DFT results

HSE06 hybrid DFT gives cadmium-site mercury (site 3 of 4) in monoclinic MgCd₄Zn₃S₈ in Pm (1/8 substitution) (remark: doubtful: it includes the strain energy of another functional's geometry) a substitution energy of 1.1 eV.
HSE12s gives the (11-20) face of rhombohedral Mo₂CoNiSi₂ in R3m (3.9 Å thick film) a work function of 4.6 eV.
r2SCAN meta-GGA predicts that Ta2NbMo5 in I4/mmm has a computed band gap of 0.0 eV.
OFR2 gives a neutral cadmium interstitial in orthorhombic TlCdSb in Pnma (24-site supercell) a density of states within about 0.4 eV of the Fermi level of 0.257 states/eV per atom.
SevenNet-0 (machine-learned potential) predicts that monoclinic Hf₅ZrFe₂ in Cm has a volume of 20 Å³/atom.
HSE06 hybrid DFT predicts that monoclinic Ag₂HgSiS₂Se₂ in C2 has a computed widest gap near the Fermi level of 1.229 eV and a computed gap between filled and empty levels of 1.229 eV.
DFT (PBEsol) gives monoclinic NbMoAs₂ in Pc a density of states within about 0.4 eV of the Fermi level of 0.505 states/eV per atom, a shear modulus (Hill average) of 101.0 GPa, a Young's modulus (Hill average) of 257.2 GPa, a Poisson's ratio (Hill average) of 0.274, a longitudinal speed of sound in a polycrystal of 6.159 km/s and a transverse speed of sound in a polycrystal of 3.437 km/s.
r²SCAN+rVV10 predicts that the (11-20) face of rhombohedral Hf₂PSe in R3m (5.4 Å thick film) has a density of states within about 0.2 eV of the Fermi level of 0.436 states/eV per atom.
DFT (PBEsol) gives the (010) surface of Sb4Se3Te3 in Immm (9.1 Å film) a work function of 4.3 eV.
r²SCAN+D3(BJ) gives a neutral La vacancy (site 1 of 2) in La8Sb5Te in I-4 (28-atom cell) a density of states within about 0.4 eV of the Fermi level of 0.860 states/eV per atom.
DFT (PBEsol) gives the (100) face of monoclinic SrTeF₆ in C2/m (8.9 Å thick film) an ionization energy of 7.5 eV.
HSE06 hybrid DFT gives the (11-20) surface of CsYMnBr6 in P312 (7.0 Å film) a computed band gap of 4.8 eV.